First-principles data

Calculations on the etch step (*N)2(*NH)SiCl + HCl(g) → (*N)(*NH)SiCl2 + *NH (HCl breaking the Si-N back bond (to *N)) on β-Si3N4(0001) with 6.0 NH2 and 6.0 NH per nm² (1.50 nm² cell) with r2SCAN+rVV10 yield a length of the new silicon–chlorine bond in the reaction product of 2.36 angstrom and a length of the new nitrogen–hydrogen bond in the reaction product of 1.01 angstrom.